First-principles data

gaseous Ru(C6H6)(cod) (name: (benzene)(1,5-cyclooctadiene)ruthenium) was studied in ωB97M-V//ωB97X-D3(BJ) (remark: not checked against measurements; the ion is at best metastable), where its adiabatic electron affinity equals -0.47 eV and its anion vertical detachment energy equals 0.24 eV.
Within ωB97M-V//ωB97X-D3(BJ), gaseous ZnCl(CO) (name: carbonylchlorozinc) (remark: not checked against measurements; a ligand is only loosely held, with no true bond) is found to have an adiabatic electron affinity of 2.18 eV.
Within PBE0-D3(BJ)//ωB97X-D3(BJ), gaseous CHF=CH (name: 2-fluorovinyl radical) (remark: this method's mean absolute error is over its lab check's limit) is found to have an adiabatic electron affinity of 1.39 eV.
gaseous MoSF (name: fluorosulfidomolybdenum) was studied in ωB97M-V//ωB97X-D3(BJ) (remark: not checked against measurements; a ground state's spin is unsure), where its adiabatic electron affinity equals 1.72 eV and its anion vertical detachment energy equals 1.94 eV.
Within ωB97M-V//ωB97X-D3(BJ), gaseous GaF2(py) (name: difluoro(pyridine)gallium) (remark: not checked against measurements) is found to have an adiabatic electron affinity (the anion is in loosely held pieces) of 2.32 eV.
Within r2SCAN-D4//ωB97X-D3(BJ), gaseous RhCp(C4H6) (name: (butadiene)(cyclopentadienyl)rhodium) (remark: not checked against measurements; the ion is at best metastable) is found to have an adiabatic electron affinity of -0.18 eV and an anion vertical detachment energy of 0.60 eV.
gaseous HfCl(NH3) (name: amminechlorohafnium) was studied in B2GP-PLYP-D3(BJ)//ωB97X-D3(BJ) (remark: not checked against measurements; a ground state's spin is unsure; more diffuse functions might bind the anion more), where its adiabatic electron affinity equals 0.19 eV and its anion vertical detachment energy equals 0.19 eV.
Within r2SCAN-D4//ωB97X-D3(BJ), gaseous TeOCl (name: chlorooxotellurium) (remark: this method's mean absolute error is over its lab check's limit; a ground state's spin is unsure) is found to have an adiabatic electron affinity of 2.05 eV.
gaseous AlMe2(nBu) (name: butyldimethylaluminium) was studied in r2SCAN-D4//ωB97X-D3(BJ) (remark: not checked against measurements; the ion is at best metastable), where its adiabatic electron affinity equals 0.12 eV and its anion vertical detachment energy equals 0.83 eV.
gaseous SeH(iPr) (name: hydrido(isopropyl)selenium) was studied in B2GP-PLYP-D3(BJ)//ωB97X-D3(BJ) (remark: not checked against measurements; the ion is at best metastable), where its adiabatic electron affinity (the anion is in loosely held pieces) equals -0.27 eV.
gaseous (CH3)2NCH2C(CH3)2 was studied in ωB97M-V//ωB97X-D3(BJ) (remark: not checked against measurements), where its adiabatic electron affinity equals 0.11 eV.
Within ωB97M-V//ωB97X-D3(BJ), gaseous ZnH(NHtBu) (name: (tert-butylamido)hydridozinc) (remark: not checked against measurements; the ion is at best metastable) is found to have an adiabatic electron affinity of -0.33 eV and an anion vertical detachment energy of 0.46 eV.
Within ωB97M-V//ωB97X-D3(BJ), gaseous CF3CH2CH2 (remark: not checked against measurements) is found to have an adiabatic electron affinity of 0.59 eV.
gaseous SnH2(NH2)2 (name: diamidodihydridotin) was studied in r2SCAN-D4//ωB97X-D3(BJ) (remark: not checked against measurements; the ion is at best metastable), where its adiabatic electron affinity equals -0.03 eV and its anion vertical detachment energy equals 1.10 eV.
Within ωB97M-V//ωB97X-D3(BJ), gaseous V(NH2)4 (name: tetraamidovanadium) (remark: not checked against measurements) is found to have an adiabatic electron affinity of 0.75 eV.
gaseous BMe(iPr) (name: isopropyl(methyl)boron) was studied in ωB97M-V//ωB97X-D3(BJ) (remark: not checked against measurements), where its adiabatic electron affinity equals 0.15 eV.